DFT results

ωB97M-V//ωB97X-D3(BJ) run on H3PO3⁺ → PO(OH)2⁺ + H (gas phase), parent molecule: phosphonic acid (remark: not checked against measurements) finished: 0 K dissociation energy = 1.32 eV
TASK run on defect complex of an oxygen vacancy and an added nitrogen atom near the a-HfO2/a-In2O3 heterointerface, within non-crystalline In2O3, 1.3 Å from interface no. 1 (remark: one site in one model; the glass itself may hold the carrier; includes a wider rearrangement of the stack; an unsure charge correction; the same calculation in HSE06 missed its lab check) finished: (+4/+3) charge transition level above the VBM of amorphous In2O3 = 1.32 eV, (+3/-1) charge transition level above the VBM of amorphous In2O3 = 1.67 eV
rev-vdW-DF2 run on Si(ads) on Mo(110) predosed with F to 10.7 atoms per nm², lateral cell area: 1.12 nm² (remark: this method missed its lab check on clean surfaces; the layer rearranges into a higher form than its reference, and a lower one may exist; the layer has a lower arrangement that the search missed) finished: E_form using SiH4 gas and H2 gas as references = -0.75 eV, shift in adsorption energy vs. the clean surface (positive if weaker) = 0.41 eV
r2SCAN+rVV10 run on bare TiN(100) surface, reaction Hf(NEtMe)4 → C12H31HfN4* + H* (by C-H scission, on the surface's metal atoms; Hf(NEtMe)4 = tetrakis(ethylmethylamido)hafnium), slab cell with a surface area of 1.16 nm² (remark: not checked against measurements) finished: reaction energy to the adsorbed products, relative to the separated reactants = -2.44 eV